Calculated properties

pristine C54-TiSi2(001), bis(tert-butylimido)bis(dimethylamido)molybdenum adsorbed, simulation cell cross-section 1.57 nm²
functional: r2SCAN+rVV10
remark: includes a rearrangement of the surface; the adsorbed molecule has a nearly broken bond; the slab has a lower form
nearest-neighbour distance from the molecule's Mo to surface Si: 2.40 Å
nearest-neighbour distance from the molecule's N to surface Ti: 1.96 Å
nearest-neighbour distance from the molecule's N to surface Si: 1.93 Å
maximum adsorption-induced Mo–N bond stretching in the molecule: 25 %
q_Bader of the adsorbed molecule: -2.15 e